First-principles data

Co2GeSi in P21/m was studied in DFT-PBEsol, where its average distance from the Co site to its 10 nearest neighbors equals 2.521 Å.
Within PBEsol+D3(BJ), ZnSiAs₂ in R3m, No. 160 is found to have an average DOS within approximately ±0.2 eV of the Fermi level of 0.158 states/eV per atom and an average Fermi velocity of 4.287 10⁵ m/s.
Within DFT-HSE06, Mg3BiH3 in Pm-3m is found to have a theoretical minimum direct band gap of 2.198 eV.
Within revTPSS, an ultrathin sheet of GeSe₂ (in-plane εxx = εyy = +1.6%) is found to have an E_vac − E_CBM of 5.8 eV.